Simulation summary

[DFT-HSE06] MnZn2CoSe4 (No. 111), +1.5% strain along [001], no Poisson relaxation: calculated band gap = 1.92 eV
[PBEsol+D3(BJ)] Ag2CuGaF6 (No. 12): calculated band gap = 1.13 eV
[DFT-r2SCAN] Cs2YSbTe4 (No. 10): hole mass (harmonic mean over directions) = 0.378 m_e
[DFT-r2SCAN] AlBP2 (Pmn21) (remark: without LO-TO splitting): highest zone-center phonon = 684 cm-1
[DFT-r2SCAN] TaVSn2 (I4mm): formation energy = 0.04 eV/atom
[r²SCAN+rVV10] Y2InSn (No. 38): density of states within about 0.2 eV of the Fermi level = 0.656 states/eV per atom, mean Fermi velocity = 3.942 10⁵ m/s
[DFT-r2SCAN] PbWO3 (No. 221) (remark: without LO-TO splitting): highest zone-center phonon = 569 cm-1
[WC] Na2TiCrS4 (No. 10): magnetic moment = 0.49 μB/atom
[AM05] Mg2BeHgS4 (R3m) (remark: doubtful: it includes the strain energy of another functional's geometry): formation energy = -0.85 eV/atom
[r²SCAN+SOC] HfV3 (Fm-3m): density of states within about 0.2 eV of the Fermi level = 1.604 states/eV per atom, mean Fermi velocity = 3.446 10⁵ m/s
[SevenNet-l3i5 (machine-learned potential)] Cs2KOCl (No. 123): formation energy = -1.34 eV/atom
[HISS+SOC] Pb5S3Te2 (No. 12): calculated smallest direct gap = 0.392 eV
[DFT-r2SCAN] Sn7Si3 (No. 160): lowest optical phonon at the zone centre (negative if imaginary) = 30.94 cm⁻¹
[DFT-HSE06] Sr4SSe3 (No. 47): calculated band gap = 3.14 eV
[Stillinger-Weber (force field)] Zn4S2SeTe (No. 121): elastic constant C44 = 41.64 GPa, Poisson's ratio (Hill average) = 0.313, longitudinal speed of sound in a polycrystal = 5.140 km/s, transverse speed of sound in a polycrystal = 2.681 km/s, elastic Debye temperature = 314.8 K
[DFT-PBEsol] hexagonal tungsten disilicide, [1-100] axis strained uniaxially by +1%: energy relative to the unstrained cell = 1.599 meV/atom, uniaxial stress, positive in tension = 3.795 GPa
[r²SCAN+D3(BJ)] Ge3S2Se4 (No. 156): lowest optical phonon at the zone centre (negative if imaginary) = 20.69 cm⁻¹
[PET-OMat-S (machine-learned potential)] ScZnAlO4 (No. 160): volume = 11.1 Å³/atom
[PET-OMAD-S (machine-learned potential)] lanthanum dititanate (No. 12) (remark: doubtful: it relaxed to a cell whose proportions differ from the given one's by over 8%): bulk modulus = 94 GPa
[sX-LDA] AcRhH6 (No. 166), -2% isotropic strain within the (0001) plane: calculated smallest direct gap = 2.801 eV, energy relative to the unstrained cell = 4.284 meV/atom, mean in-plane stress, positive in tension = -3.383 GPa
[DFT (LDA)] Cd2GaPN4 (No. 31): hole mass (harmonic mean over directions) = 1.164 m_e
[DFT-r2SCAN] ZrRhP (No. 216): highest zone-centre vibration of the computed cell = 307.3 cm⁻¹
[DFT-PBEsol] TaNb5C3 (No. 8): longitudinal speed of sound in a polycrystal = 6.921 km/s, transverse speed of sound in a polycrystal = 3.816 km/s, elastic Debye temperature = 528.9 K
[DFT-r2SCAN] BeZnSi2Sb2P2 (No. 5): formation energy = -0.12 eV/atom
[DFT-PBEsol] SrPdCd4 (No. 216): lowest optical phonon at the zone centre (negative if imaginary) = 22.30 cm⁻¹
[SevenNet-l3i5 (machine-learned potential)] lead(II) chloride (No. 11), +0.5% isotropic strain within the (100) plane (remark: without LO-TO splitting): highest zone-center phonon = 180 cm-1
[DFT-r2SCAN] tantalum disilicide (No. 63): density of states within about 0.2 eV of the Fermi level = 0.367 states/eV per atom
[DFT (LDA)] GeSn3 (No. 122): formation energy = 0.03 eV/atom
[DFT-HSE06] TaNbN2 (No. 174), fixed TaWN2 cell: calculated band gap = 0.00 eV
[DFT-r2SCAN] Cd2Si2As3N (C2): formation energy = -0.24 eV/atom
[r²SCAN-L] K2NbF4 (No. 139): volume = 17.3 Å³/atom
[DFT-HSE06] YCo2Ni2Sn (No. 65): magnetic moment = 0.73 μB/atom